First-principles data

Q: What does RPBE on r2SCAN geometries give for Ti diffusion by exchange with a vacancy in Zr in P63/mmc (substituting for Zr, as a complex with a vacant Zr site)?
A: The magnetic moment of Ti (at the transition state) is 0.83 μB.

Task: estimate the DFT (r2SCAN) result for Ti_Al at the (111) CTB in Al3 Sc1 in Pm-3m.
Answer: magnetic moment of Ti (on the site nearest the fault plane) 1.30 μB and magnetic moment of Ti (far from the fault) 1.27 μB

Task: estimate the DFT (r2SCAN) result for Au-site Ti at the (111) ISF in Au in Fm-3m.
Answer: magnetic moment of Ti (on the site nearest the fault plane) 0.72 μB and magnetic moment of Ti (far from the fault) 0.68 μB

Task: estimate the DFT (r2SCAN) result for the point defect Ti_Al in Al1 Ni1 in Pm-3m (isostructural with CsCl, 108 atomic sites per supercell).
Answer: magnetic moment of Ti 0.00 μB